First-principles data

Within r2SCAN, In diffusion along the coincidence interface of Cu(111) with β-Si₃N₄(0001) (matched at 9:1 surface cells, rotated by 0°, Si3N4 strained by -0.3% and -0.3%) (remark: this method missed its lab check; an idealized interface) is found to have a migration energy of the In–vacancy pair on Cu sites along [-101] of 1.44 eV, a migration energy of the In–vacancy pair on Cu sites along [1-21] of 1.44 eV, an In interstitial(cy) migration barrier along [-101] of 1.99 eV and an In interstitial(cy) migration barrier along [1-21] of 1.99 eV.